{"compound": "Sr2Ir3PtSb4", "space_group": "P-4m2", "method": "DFT (r2SCAN)", "interband imaginary permittivity ε″ at 0.5 eV": 42, "interband imaginary permittivity ε″ at 0.75 eV": 49, "interband imaginary permittivity ε″ at 1 eV": 26, "interband imaginary permittivity ε″ at 1.25 eV": 25, "interband imaginary permittivity ε″ at 1.5 eV": 19, "interband imaginary permittivity ε″ at 2 eV": 8.9}
{"compound": "CaMg₅Ga₂", "space_group": "Immm", "method": "DFT (r2SCAN)", "interband imaginary permittivity ε″ at 3 eV": 12, "interband imaginary permittivity ε″ at 5 eV": 2.3}
{"compound": "Ir₂AuB₂", "space_group": "I4/mmm", "method": "DFT (r2SCAN)", "interband imaginary permittivity ε″ at 3 eV": 15, "interband imaginary permittivity ε″ at 5 eV": 8.0}
{"compound": "MgPd₄Ga₃", "space_group": "R3", "method": "DFT (r2SCAN)", "interband imaginary permittivity ε″ at 3 eV": 10, "interband imaginary permittivity ε″ at 5 eV": 6.5}